Compound	Symmetry	System	Theory	Result
BaPt3Zn2(201) surface	Cmmm	-	r²SCAN+rVV10	surface energy 1.28 J/m2
KBaSb	F-43m	temperature: 900, bands: hse06, carriers: holes, doping: 19	AMSET without the carriers' screening of phonons (r²SCAN's bands fitted to HSE06's, with spin-orbit coupling)	Seebeck coefficient with 10¹⁹ holes per cm³ at 900 K by AMSET 593 μV/K; peak power factor with holes at 900 K by AMSET 2.3 μW/(cm K²); peak power factor with holes at 900 K by AMSET along the best axis 2.3 μW/(cm K²); ratio of the best axis's peak power factor with holes at 900 K by AMSET to the worst axis's at that doping 1.0; peak figure of merit with holes at 900 K for an assumed lattice 0.20
YSc3O6	Ia-3	-	HSE	formation energy -3.70 eV/atom
YTiSbO6	Pna21	temperature: 300	Boltzmann equation in r²SCAN	mean lattice thermal conductivity in r2SCAN at 300 K 8.36 W/(m K); lattice thermal conductivity in its worst direction at 300 K by the Boltzmann equation in r2SCAN 6.76 W/(m K); ratio of the best direction's lattice thermal conductivity to the worst's at 300 K by the Boltzmann equation in r2SCAN 1.45; mean width of the phonons, as a share of their frequency, in r2SCAN at 300 K 1.3 %; share of the lattice thermal conductivity that is tunnelling between modes at 300 K by the Boltzmann equation in r2SCAN 6.64 %